Computed values

Ru (ruthenium) in P6_3/mmc, Si substituting for Ru at the (10-12) coherent twin boundary / RPBE on r²SCAN geometries (remark: not checked against measurements; the reference site may not be converged) / segregation energy (on the tighter site in the fault plane, negative if bound): -0.990 eV
a vacancy of As in free-standing monolayer arsenene (buckled honeycomb) / r²SCAN+rVV10 / most stable charge with Fermi level in mid gap: 0.00 e
surface step Ti(C6H6)(ads) → Ti(ads) + C6H6(ads) on Al3Ti(110) with Al termination / rev-vdW-DF2 (remark: this method missed its lab check; the saddle has no imaginary mode on a rigid slab) / activation barrier from the adsorbed reactant: 2.30 eV
elementary step TiHNF* → TiNF* + H* at the N/Ti-terminated (100) surface of TiN / optB88-vdW//rev-vdW-DF2 (remark: the same calculation in rev-vdW-DF2 missed its lab check) / activation barrier from the adsorbed reactant: 1.71 eV
TaSi2 (tantalum disilicide) in P6_222, Li incorporated on the Ta sublattice / PBEsol on r²SCAN geometries (remark: not checked against measurements) / solution energy (against bulk Li and bulk Ta): 2.13 eV
the gas-phase reaction Al(CH3)3 + Si(OH)(OSiH3)3 → Al(CH3)2(OH) + Si(CH3)(OSiH3)3, second reactant: a molecular model of a lone silanol; surface modeled: silica / CCSD(T)//ωB97X-D3(BJ) (remark: not checked against measurements) / reaction enthalpy at 298 K: -38.9 kJ/mol
gas-phase dissociation BMe(NEtMe) → BMe + NEtMe / PBE0-D3(BJ)//ωB97X-D3(BJ) (remark: not checked against measurements) / bond dissociation energy at 0 K: 4.30 eV
surface reaction CH3NHCH_ads → CH3NHC_ads + H_ads on single-crystal Rh(111) / harmonic transition-state theory on rev-vdW-DF2 (remark: this method missed its lab check on barriers) / log10 of the forward rate constant in s⁻¹ (200 °C): 9.8 / log10 of the forward rate constant in s⁻¹ (300 °C): 10.6 / log10 of the forward rate constant in s⁻¹ (400 °C): 11.1 / log10 of the backward rate constant in s⁻¹ (300 °C, per site at unit coverages): 3.9
free-standing Hf0.5Zr0.5O2 slab (parent phase: tetragonal P42/nmc, orientation: (101), cation layers: 5), orientation given for a 3.6 Å × 3.6 Å × 5.2 Å cell, alternating hafnium and zirconium planes, biaxial strain ε = +1.5%, bare surfaces / r²SCAN+rVV10 (remark: not checked against measurements; it may have no barrier to the lower form; only metastable) / mean bond length of O bound to 2 cations (at the polarization's negative face): 2.03 Å / mean Bader charge of O bound to 2 cations (at the polarization's negative face): -1.28 e / mean bond length of O bound to 3 cations (at the polarization's negative face): 2.17 Å / mean Bader charge of O bound to 3 cations (at the polarization's negative face): -1.35 e / mean bond length of O bound to 4 cations (at the polarization's negative face): 2.21 Å / mean Bader charge of O bound to 4 cations (at the polarization's negative face): -1.33 e
bare monoclinic HfO2(-111), ligand transfer O* + NbF5 → O-NbF4* + F*, which hands F to a top Hf atom (originally bonded to 6 O), 1.31 nm² cell / HSE06-D3(BJ)//r²SCAN+rVV10 (remark: not checked against measurements; a higher saddle may lie on the way) / activation barrier (from the adsorbed state): 0.46 eV / transition-state energy (relative to the separated reactants): -3.04 eV / reverse barrier: 0.39 eV
Sb(NMe2)3 adsorbed on α-cristobalite SiO2(101) with 4.9 single silanols per nm², molecular adsorption, coverage 0.61 nm⁻² / r²SCAN+rVV10 (remark: at best metastable, as a reacted form is lower in r2SCAN+rVV10) / deformation energy of the surface: 0.36 eV / deformation energy of the adsorbate: 0.29 eV / interaction energy of the deformed adsorbate and surface: -1.75 eV / nonlocal dispersion term of the adsorption energy: -0.45 eV
Si_i near the SiO2/Si3N4 interface, 6.6 Å into the amorphous Si3N4 from interface 2, bonded to 4 N at charge +4, bonded to 1 H + 2 N + 1 Si at charge -2, Fermi level at the VBM of amorphous Si3N4, against Si / DFT-HSE06 (remark: one site in one model; probably a metastable form; the defect moves or rebonds away from this site; not checked against measurements) / formation energy (charge +1): -1.35 eV
hexagonal La2O3 in P-3m1, interstitial Cu / DFT-r2SCAN / distance from the Cu atom to its nearest neighbour, O (charge +3): 1.84 Å / distance from the Cu atom to its nearest neighbour, O (charge +2): 1.93 Å / distance from the Cu atom to its nearest neighbour, O (charge +1): 2.07 Å / distance from the Cu atom to its nearest neighbour, O (charge -1): 2.53 Å
surface reaction CCHCHCHCCHC_ads → CHCCHCHCHC_ads + C_ads over Ir(111) / harmonic transition-state theory on optB88-vdW//rev-vdW-DF2 (remark: the same calculation in rev-vdW-DF2 missed its lab check on barriers) / log10 of the forward rate constant in s⁻¹ (200 °C): -2.4 / log10 of the forward rate constant in s⁻¹ (300 °C): 0.5 / log10 of the forward rate constant in s⁻¹ (400 °C): 2.5 / log10 of the backward rate constant in s⁻¹ (300 °C, per site at unit coverages): 1.3
isolated Cl⁰–Se⁰ atom pair, lowest potential curve found, separated-atom asymptote set to zero / scalar-relativistic ωB97M-V (remark: not checked against measurements) / interaction energy (0.2 Å apart): 10756.0 eV / interaction energy (0.25 Å apart): 6598.8 eV / interaction energy (0.3 Å apart): 4275.6 eV / interaction energy (0.35 Å apart): 2921.6 eV / interaction energy (0.4 Å apart): 2092.5 eV / interaction energy (0.45 Å apart): 1546.3 eV
hydrogen-covered germanium (110) surface, reaction SiH4(g) + H* → SiH3* + H2(g) (exchange with a surface group; the molecule's Si atom gives one of its own H atoms to the leaving group, and takes the surface's) at a surface Ge atom, surface cell area 1.36 nm² / RPBE//r²SCAN+rVV10 (remark: not checked against measurements) / adsorption energy before reaction (negative if bound): 0.07 eV / reaction energy (from the separated reactants to the separated products): 0.05 eV / reaction energy (from the separated reactants to the adsorbed products, before desorption): 0.07 eV / desorption energy of the gaseous product: -0.02 eV
bare TiN(100) vs. amorphous SiO2 (4.1 OH nm⁻²), initial uptake of TiCl4 after the inhibitor acetic acid (100 Pa; a full layer wherever it stays), precursor partial pressure 10 Pa / transition-state theory on rev-vdW-DF2//r²SCAN+rVV10 (no better than guessing on published processes) (remark: this method missed its lab check on sticking probabilities; first steps on ideal surfaces, not a film's selectivity; one patch of a glass that a learned potential made; the limits are for a further step that takes 1 s or no time; the slab has a lower form; this approach missed its lab check on selectivity; uptake on TiN(100) is rough) / lower limit of log10 of the uptake rate on TiN(100) over that on SiO2 (150 °C): -4.2 / upper limit of log10 of the uptake rate on TiN(100) over that on SiO2 (150 °C): 6.8
Al(CH3CH(CH2)CH3)F(ad) → AlF(ad) + CH3CH(CH2)CH3(ad) (γ-TiAl(110) slab, Al termination) / harmonic transition-state theory on optB88-vdW//rev-vdW-DF2 (remark: the same calculation in rev-vdW-DF2 missed its lab check on barriers) / log10 of the forward rate constant in s⁻¹ (200 °C): 6.9 / log10 of the forward rate constant in s⁻¹ (300 °C): 7.9 / log10 of the forward rate constant in s⁻¹ (400 °C): 8.6 / log10 of the backward rate constant in s⁻¹ (300 °C, per site at unit coverages): 12.1
AlN (aluminum nitride), H–B defect pair (H_i–B_Al), charge +1, Cs symmetry, local vibrational mode: the 2nd highest of 3 / DFT-r2SCAN / isotope shift of the harmonic wavenumber (D in place of the defect's H): -8.2 cm-1 / harmonic H/D wavenumber ratio (D in place of the defect's H): 1.009 / isotope shift of the harmonic wavenumber (¹⁰B in place of ¹¹B at the defect's B): 26.6 cm-1
aqueous cleavage of the Si-H bond of Si(SiH3)(PH2)(OH)-H (a cluster model of silicon with phosphorus) by F⁻, with 3 extra explicit water molecules and 1 M etchant, via an associative route / ωB97M-V/SMD//B3LYP-D4 (remark: this method missed its lab check; rough, as its top isn't a saddle) / gas-phase electronic part of the Gibbs energy barrier at 25 °C: -52.1 kJ/mol / continuum solvation part of the Gibbs energy barrier at 25 °C: 76.5 kJ/mol / zero-point part of the Gibbs energy barrier at 25 °C: -0.2 kJ/mol / thermal enthalpy part of the Gibbs energy barrier at 25 °C: -4.2 kJ/mol / entropic (-TΔS) part of the Gibbs energy barrier at 25 °C: 63.1 kJ/mol
PO2(OH)2⁻ (aq), tetrahedrally coordinated, S = 0 state / B3LYP-D4/C-PCM with 12 explicit outer waters / mean bond length from P to oxo: 1.511 Å / mean bond length from P to hydroxide: 1.593 Å / mean number of hydrogen bonds donated to the outer waters: 2 / mean number of hydrogen bonds accepted from the outer waters: 7
amorphous In-Ga-Zn oxide (In:Ga:Zn = 2:1:3), O atom (bonded to 1 Ga and 3 Zn; to 1 In, 1 Ga and 2 Zn without the defect; 3.63 Å from the defect) at interstitial H (charge -1; as H on metal; nearest metals In at 1.8 Å, In at 2.5 Å, In at 2.9 Å, In at 3.2 Å and Zn at 3.3 Å) / HSE06 on r²SCAN geometries (remark: such values missed their lab check; a learned potential made the glass; usually not the lowest form at this charge; the sign means little, as η is near 1) / quadrupole coupling C_Q of ¹⁷O: 1.82 MHz
Pt adatom on the Pt2Si(101) surface terminated by Pt atoms (bulk space group I4/mmm), unreconstructed surface, lowest-energy termination / PBEsol + transition-state theory with r²SCAN vibrations (remark: the same calculation in r2SCAN missed its lab check on pure metals' adatoms; this ideal face wouldn't be stable in equilibrium) / log10 of the defect's own diffusion coefficient in cm²/s at 300 °C (along [010]): -6.5 / log10 of the surface mass-transport diffusivity δD in cm³/s at 100 °C (along [010], stoichiometric crystal): -35.5 / log10 of the surface mass-transport diffusivity δD in cm³/s at 300 °C (along [010], stoichiometric crystal): -26.4 / log10 of the surface mass-transport diffusivity δD in cm³/s at 400 °C (along [010], stoichiometric crystal): -24.0
amorphous InGaO_x (In/Ga = 1/1), Ga atom (neighbours O at 1.82, 1.83 and 1.90 Å; H at 1.62 Å; nearest metal Ga at 3.15 Å; 1.62 Å from the defect) at an O vacancy holding one H (charge +1; as H on metal; the missing O was bonded to 1 In and 2 Ga; nearest metals Ga at 1.7 Å, In at 2.2 Å, Ga at 2.8 Å, In at 3.4 Å and Ga at 3.6 Å) / DFT-r2SCAN (remark: not checked against measurements; a learned potential made the glass; includes a lasting rearrangement of the glass; without the cell's charged background, about 0.2 eV higher per unit of positive charge; with the core hole its sign may differ) / initial-state Ga 1s binding-energy shift (relative to its element's mean in the defect-free film): 0.28 eV / initial-state Ga 1s binding-energy shift (relative to the same atom without the defect): 0.26 eV